Crystal  Space group  Theory  Interband ε_2 at 3 eV  Interband ε_2 at 5 eV
ScZrAu2Ga2  P-6m2  r²SCAN  13  9.7